Calculated properties

[HSE] MgO (Fm-3m), Ti on Mg's site next to a vacancy of O, charge +1, spin 1/2, about C2v symmetry: net spin on all the Mg atoms = 0.00 electrons, net spin on all the O atoms = 0.08 electrons, net spin on all the Ti atoms = 0.92 electrons